First-principles data

When bis(ethylcyclopentadienyl)ruthenium adsorbed on a full inhibitor layer of 1,2-ethanedithiol (bound by ethanedithiol → C2H5S2* + ½ H2; 3.4 per nm²) on pristine TiN(100) (1.78 nm² periodic slab model) is calculated with optB88-vdW//r2SCAN+rVV10 (remark: not checked against measurements; the reference layer relaxed to a lower form), the adsorption energy of the intact molecule, negative when bound is -1.06 eV.
We ran RPBE//r2SCAN+rVV10 on H2 adsorbed on a full inhibitor layer of trimethoxy(phenyl)silane (bound by SiPh(OMe)3 → SiC9H13O3* + ½ H2; 1.3 per nm²) on W (110), bare (1.48 nm² periodic slab model) (remark: r2SCAN+rVV10 missed its lab check on layers' densities and losses; some of the layer's molecules broke further as it was packed) and found that its adsorption energy of the intact molecule, negative when bound is 0.04 eV.
When bis(ethylcyclopentadienyl)ruthenium adsorbed on a full inhibitor layer of 3-hexyne (bound by hexyne + H* → C6H11*; 2.7 per nm²) on W native oxide, modeled as a-WO3 with 4.1 OH/nm² (1.46 nm² periodic slab model) is calculated with r2SCAN+rVV10 (remark: not checked against measurements; one patch of a glass that a learned potential made), the adsorption energy of the intact molecule, negative when bound is -0.82 eV.
When tris(methylcyclopentadienyl)yttrium adsorbed on a full inhibitor layer of aniline (bound by aniline + OH* → C6H6N* + H2O; 4.2 per nm²) on amorphous HfO2 with 6.7 OH per 100 Å² of surface (1.19 nm² periodic slab model) is calculated with rev-vdW-DF2//r2SCAN+rVV10 (remark: not checked against measurements; one patch of a glass that a learned potential made), the adsorption energy of the intact molecule, negative when bound is -0.76 eV.
We ran HSE06-D3(BJ)//r2SCAN+rVV10 on H2 adsorbed on Si(100)-(2×1), with one H on each dimer atom, carrying the product of Ru(PhEt)(Et-chd) → Ru(PhEt)* + Et-chd (1.18 nm² periodic slab model) (remark: not checked against measurements; the precursor's own reaction is doubtful) and found that its adsorption energy of the intact molecule, negative when bound is -0.12 eV.
We ran r2SCAN+rVV10 on methoxo(methyl)bis(methylcyclopentadienyl)hafnium adsorbed on 4H-SiC(0001), with one H on each top Si atom (0.98 nm² cell) (remark: not checked against measurements; on the hexagonally stacked one of this polytype's two terraces) and found that its adsorption energy of the intact molecule, negative when bound is -0.60 eV.
We ran r2SCAN+rVV10 on tricarbonyl(1,3-cyclohexadiene)ruthenium adsorbed on a full inhibitor layer of acetic acid (bound by AcOH → C2H3O2* + ½ H2; 6.7 per nm²) on Cu (111), bare (1.48 nm² periodic slab model) (remark: not checked against measurements) and found that its adsorption energy of the intact molecule, negative when bound is -0.41 eV.
When bis(N,N'-diisopropylacetamidinato)manganese adsorbed on a full inhibitor layer of (dimethylamino)trimethylsilane (bound by SiMe3(NMe2) + H* → SiC3H9* + C2H7N; 2.8 per nm²), less one molecule per cell, on amorphous SiO2 with 4.1 OH per 100 Å² of surface (1.45 nm² periodic slab model) is calculated with ωB97M-V//r2SCAN+rVV10 (remark: not checked against measurements; crowded by its periodic images; one patch of a glass that a learned potential made; the slab has a lower form), the adsorption energy of the intact molecule, negative when bound is -1.04 eV.
We ran rev-vdW-DF2//r2SCAN+rVV10 on H2 adsorbed on a full inhibitor layer of bis(dimethylamino)dimethylsilane (bound by SiMe2(NMe2)2 + H* → SiC4H12N* + C2H7N; 2.8 per nm²) on wurtzite CoO(0001) with 5.7 bridging OH per nm² (a model of cobalt's native oxide) (1.40 nm² cell) (remark: r2SCAN+rVV10 missed its lab check on layers' densities and losses; this method nearly closes the oxide's gap) and found that its adsorption energy of the intact molecule, negative when bound is -0.06 eV.
When tetrakis(dimethylamido)hafnium adsorbed on Ir (111), bare (1.02 nm² periodic slab model) is calculated with optB88-vdW//r2SCAN+rVV10 (remark: not checked against measurements), the adsorption energy of the intact molecule, negative when bound is -3.51 eV.
When triisobutylaluminium adsorbed on a full inhibitor layer of (dimethylamino)trimethylsilane (bound by SiMe3(NMe2) → SiC5H14N* + ½ H2; 1.9 per nm²) on Ru (0001), bare (1.57 nm² periodic slab model) is calculated with r2SCAN+rVV10 (remark: not checked against measurements; the inhibitors move aside, over an unknown barrier), the adsorption energy of the intact molecule, negative when bound is -1.13 eV.
We ran HSE06-D3(BJ)//r2SCAN+rVV10 on dicarbonyl(methylcyclopentadienyl)(nitrosyl)molybdenum adsorbed on a-MoO3 with 4.1 OH/nm² (Mo native oxide model) (1.46 nm² periodic slab model) (remark: not checked against measurements; one patch of a glass that a learned potential made) and found that its adsorption energy of the intact molecule, negative when bound is -1.06 eV.